[r2SCAN+rVV10] α-cristobalite SiO2(101) with 4.9 single silanols per nm², band of the Si-O stretch of OH bonded to Hf and Si (one mode per cell) at the reacting site before the step O-HfCl3* + H2O2 → O-HfCl2(OOH)* + HCl (earlier: HfCl4 binds at O-H and loses Cl as HCl), 1.6 nm² cell (remark: such values missed their lab check in r2SCAN+rVV10; less sure, as it couples to atoms that were held): harmonic wavenumber = 829 cm-1, harmonic wavenumber with D in place of H = 809 cm-1